BSe (boron monoselenide) (R-3m, No. 166), -2% biaxial strain in the (0001) plane by HSE06+D3(BJ) => theoretical band gap 2.89 eV
Mg2Cd3S4Se (R3m, No. 160), -0.75% biaxial strain in the (10-10) plane by HSE06 => theoretical band gap 2.12 eV
IrIn2 (Fm-3m, No. 225) by N12-SX => theoretical band gap 0.00 eV
ZnPd5As (P4/mmm, No. 123), on the lattice of MgPd5As by HSE06 => theoretical band gap 0.00 eV